- cubic boron arsenide in F-43m, #216, arsenic-on-boron antisite complexed with beryllium replacing boron, in its lowest form at each charge: r²SCAN (remark: not checked against measurements) (+/0) CTL above the VBM 0.82 eV, ∂(ε(+1/0) − E_VBM)/∂P 5 meV/GPa, linear pressure coefficient of E_CBM − ε(+1/0) -12 meV/GPa
- amorphous-phase InGaZnO4 with a clean, unfunctionalized surface, etch step *GaCl + *O + HCl(g) → *GaCl-Cl + *O-H (HCl splitting its H-Cl bond; once the site has reacted with 1 HCl), at a site with one Ga that starts bonded to O at 1.82, O at 1.85, O at 1.87 and Cl at 2.14 Å, 1.16 nm² cell: rev-vdW-DF2//r2SCAN+rVV10 (remark: not checked against measurements; one patch of a glass that a learned potential made; other bonds change too) reaction energy E_rxn of product formation at the best site located, referenced to infinitely separated reactants -0.90 eV